Computed values

H-covered 4H-SiC(000-1), reaction SiH4(g) + H* → SiH3* + H2(g) (exchange with a surface group; the molecule's Si atom gives one of its own H atoms to the leaving group, and takes the surface's) at a surface C atom, 0.98 nm² cell; r2SCAN+rVV10 (remark: not checked against measurements; a higher saddle may lie on the way; an unconfirmed saddle); transition-state energy above the adsorbed reactants 2.88 eV; energy of the transition state with respect to the infinitely separated reactants 2.71 eV; activation barrier for the reverse reaction, starting from the adsorbed products 2.95 eV; overall energy barrier including desorption (largest rise from any state to a subsequent one) 2.88 eV
ZnO, N-Cu pair (N(O)–Cu(Zn)), charge +2, spin 1, about Cs symmetry, nucleus: N with 1 O at 1.36 Å, 1 Cu at 1.87 Å and 1 Zn at 2.13 Å, part of the defect and with the most spin; DFT-HSE06; principal component of A(¹⁴N) with the smallest absolute value 4.34 MHz; ¹⁴N HFC principal value Aii (second largest in magnitude) 29.0 MHz; principal ¹⁴N hyperfine coupling constant of largest magnitude 65.3 MHz; core contribution to A_iso(¹⁴N) -27.4 MHz
amorphous In-Ga-Zn oxide (In:Ga:Zn = 5:1:6), O atom (neighbours Ga at 1.97 Å (which has 5 O), Zn at 2.06 Å (5 O), In at 2.11 Å (5 O), In at 2.24 Å (6 O); 2.59 Å from the defect) at an O vacancy (charge 0; the missing O was bonded to 3 In and 1 Zn; nearest metals In at 1.5 Å, Zn at 1.8 Å, In at 2.3 Å, In at 2.9 Å and Zn at 3.3 Å); DFT-r2SCAN (remark: not checked against measurements; a learned potential made the glass; with the core hole its sign may differ); initial-state O 1s core-level binding energy shift relative to the O average in the defect-free film 0.45 eV; initial-state O 1s core-level shift (CLS) from the same atom's binding energy in the pristine structure 0.18 eV
MoO2I2_ads → MoO2I_ads + I_ads on silicon-terminated tetragonal MoSi2(112); harmonic transition-state theory on optB88-vdW//rev-vdW-DF2 (remark: the same calculation in rev-vdW-DF2 missed its lab check on barriers; the surface itself rearranges; the barrier may be too low, as DFT didn't follow the whole path); log10 of the forward rate coefficient in s⁻¹ at 200 °C 11.5; log10 of the forward rate coefficient in s⁻¹ at 300 °C 11.6; log10 of the forward rate coefficient in s⁻¹ at 400 °C 11.8; log10 of the backward rate constant in site⁻¹ s⁻¹ at 300 °C and unit coverages 2.5
reaction GeHF2Cl(g) + e⁻ → GeHFCl⁻(g) + F(g); PBE0-D3(BJ)//ωB97X-D3(BJ) (remark: not checked against measurements); thermochemical threshold at 0 K 2.44 eV
breakdown of CH2NH already adsorbed on ruthenium (0001) into CH2* and NH*; RPBE//rev-vdW-DF2; intrinsic activation energy of the surface step, from the adsorbed reactant 1.18 eV; saddle-point energy with respect to the gaseous reactant 0.13 eV
low-cristobalite SiO2(101) carrying 4.9 single silanol (≡Si–OH) sites per nm², etch step (*O)SiF3 + CH2F2(g) → *OCH2F + SiF4(g) (CH2F2 breaking the last Si-O back bond; once the site has reacted with 2 HF), computational cell spanning 1.63 nm² in the surface plane; r2SCAN+rVV10; highest occupied energy level of the slab relative to vacuum after the reaction step and removal of any gaseous product -7.96 eV; lowest unoccupied orbital energy ε_LUMO of the slab relative to E_vac (post-step, any volatile product removed) -1.43 eV; post-reaction outward dipole of the simulation cell minus that of the pre-reaction surface (any gas-phase product excluded) 0.15 e Å
Cl occupying the oxygen site in amorphous 1:3:6 In-Ga-Zn oxide, on the oxygen site formerly bound to gallium at 1.85 Å, zinc at 1.96 and 2.05 Å and indium at 2.63 Å, Fermi energy at the conduction band edge, with respect to ½Cl2 and ½O2; HISS (remark: a learned potential made the glass; not checked against measurements; one site in one model); E^f (q = +1) 2.27 eV; E^f (q = -1) 3.17 eV
β-Si3N4(0001) with NH2 and NH coverages of 6.0 and 6.0 nm⁻², band of the antisymmetric N-H stretch of weakly hydrogen-bonded NH2 bonded to Si (5 modes per cell) at the reacting site after the step N-H* + MoCl5 → N-MoCl4* + HCl, cell covering 1.5 square nanometres; r2SCAN+rVV10 (remark: such values missed their lab check in r2SCAN+rVV10; the product may have lower forms); harmonic vibrational frequency of the band's lowest mode 3585 cm^-1; harmonic wavenumber of the highest mode in the band 3622 cm^-1
the gas-phase reaction Zr(NMe2)3(NEtMe) → ZrH(NMe2)3 + MeN=CHMe; CCSD(T)//PBE0-D3(BJ) (remark: not checked against measurements; the saddle lies below the separated products); one-step enthalpic barrier at 298 K 156.5 kJ mol⁻¹
F on O's site in amorphous In-Ga oxide (In:Ga = 1:5), at an O site originally bonded to Ga at 1.85 Å, Ga at 1.86 Å, In at 2.18 Å; DFT-HSE06 (remark: a learned potential made the glass; not checked against measurements; one site in one model); reaction energy ΔE for V_O (charge 0) + ½F2 → filled site (charge +1) with EF at the conduction band minimum (negative if favourable) -3.90 eV; reaction energy ΔE for V_O (charge +2) + ½F2 → filled site (charge +1) with EF at the conduction band minimum (negative if favourable) -5.66 eV
LiPd (P-6m2), r2SCAN structure; DFT-r2SCAN; ⟨vF⟩ 9.59 ×10⁵ m/s
surface reaction Co(PF3)3_ads → Co(PF3)2_ads + PF3_ads at the Co/Si-terminated (100) surface of CoSi; optB88-vdW//rev-vdW-DF2 (remark: the same calculation in rev-vdW-DF2 missed its lab check; no saddle, as the path falls straight to the products); maximum energy along the proposed reaction path, relative to the adsorbed reactant 0.14 eV
an isolated pair of neutral Ar and Sn atoms, lowest electronic state found, head-on collision, by centre-of-mass energy; scalar-relativistic Hartree-Fock (remark: not checked against measurements); minimum interatomic separation R_min in a collision at 1000 eV 0.594 Å; minimum interatomic separation R_min in a collision at 3000 eV 0.3998 Å
clean Cu(111), tetrakis(dimethylamido)hafnium adsorbed on a full inhibitor layer of acetylacetone (enol) (bound by Hacac → C5H7O2* + ½ H2; 2.7 per nm²), cell footprint 1.48 nm²; optB88-vdW//r2SCAN+rVV10 (remark: not checked against measurements; includes a rearrangement of the surface; the inhibitors move aside, over an unknown barrier); molecular adsorption energy, E(surface + molecule) − E(surface) − E(molecule) -1.60 eV
hydrogen interstitial (H_i) in low-density amorphous InGaZnO4, density 4.75 g/cc, mean value over samples; HISS + transition-state theory with r2SCAN prefactors (remark: a learned potential made the glass; the activation energy is too high, to judge by measurements); log10 of the defect diffusivity in cm²/s, charge +1, 100 °C -23.1; log10 of the defect diffusivity in cm²/s, charge +1, 200 °C -18.5; log10 of the defect diffusivity in cm²/s, charge +1, 300 °C -15.6; log10 of the defect diffusivity in cm²/s, charge +1, 400 °C -13.5
third transition state in the aqueous cleavage of the Si-Si bond of Si(OSiH3)(SiH3)(OH)-SiH3 (a cluster model of silicon with oxygen) by water, 3 further explicit waters, in pure water, associative path; at this point: H transfer; B3LYP-D4/C-PCM; length of the Si–Si bond to the leaving group 4.064 Å; imaginary frequency (absolute value) 887 cm^-1
hexagonal Pd2Si (P-62m), Si self-interstitial; r2SCAN + transition-state theory with r2SCAN vibrations (remark: this method missed its lab check on diffusion in compounds; the vibrations may not be converged with the k-points; a lower path may exist; the crystal distorts easily, so it may depend on the cell; may be far off, as the crystal is nearly unstable; an unusually large prefactor, for which the harmonic approximation is untested); log10 D_defect (cm²/s) at 300 °C, in-plane (⊥ c) -24.4
SiO2 on 3C-SiC(001), Si atom (bonded to 4 O at 1.59 to 1.62 Å; 4.0 Å into the amorphous SiO2 from the interface) in a stack; r2SCAN ΔSCF on HSE06 geometries (remark: atoms' shifts narrowly missed their lab check; one small model of the interface; the frozen core made Si's shifts 12% too large in test molecules; includes this model's interface dipole); core-level Si 2p binding-energy shift (relative to the mean line inside the 3C-SiC) 2.36 eV
orthorhombic AlZr (Cmcm), exchange of a host Al atom with a neighboring Al vacancy, migration path of 3.37 Å, initial-to-final site vector (1, 0, 0) in crystal coordinates; r2SCAN + a wind-force scattering model (remark: this method missed its lab check; not relaxed in its magnetic state; the calculated sign isn't robust; its sign is often wrong in transition metals); electron-wind parameter K = ρZ_wind for I ∥ jump vector, counted negative when the wind drives the atom along the electron flow 71 μΩ-cm
A15 V3Sb, r2SCAN lattice parameters and atomic positions; r2SCAN + Boltzmann transport with a constant mean free path (remark: not checked against measurements); three-axis average of the transverse orbital MR at a field-mean free path product of 100 T nm 5.1 %; three-axis average of the transverse orbital MR at a field-mean free path product of 1000 T nm 110 %; orbital contribution to the longitudinal magnetoresistance at Bλ = 100 T nm, averaged over x, y and z 1.8 %; orbital contribution to the longitudinal magnetoresistance at Bλ = 1000 T nm, averaged over x, y and z 21 %
amorphous In-Ga-Zn-O (In:Ga:Zn = 3:1:1), O atom (bonded to 3 In; 3.70 Å from the defect) at an O vacancy (charge 0; the missing O was bonded to 3 In; nearest metals In at 1.7 Å, In at 2.0 Å, In at 2.6 Å, Zn at 3.3 Å and In at 3.6 Å); DFT-r2SCAN (remark: such values missed their lab check; a learned potential made the glass); oxygen-17 quadrupolar coupling C_Q 4.54 MHz; EFG asymmetry parameter η 0.64
TiN(100)-supported Au_2 cluster (bare support), lowest-energy structure lying parallel to the surface; r2SCAN+rVV10 (remark: the program warned about an electronic state); smallest Au-Au separation within the cluster 2.82 Å; d_min to surface Ti 2.55 Å; overall charge state of the cluster from Bader charge analysis -1.09 e; net Hirshfeld spin moment of the cluster 0.0 μ_B; cluster–support adhesion energy, E_adh (gas-phase cluster fixed in the adsorbed geometry as reference, positive for binding) 3.73 eV
W(NtBu)2(NMe2)2 adsorbed on Si(100)-(2×1), with one OH and one H on each dimer, and every OH on the same side of the row, coverage 0.42 per nm², intact; RPBE-D3//r2SCAN+rVV10 (remark: not checked against measurements); ΔE_ads (negative means binding) -0.89 eV